RuCsP2O7 (space group C2, #5) / r2SCAN / hole eff. mass (b direction): 5.9 m₀ / hole effective mass at 3° from the a axis: 7.4 m₀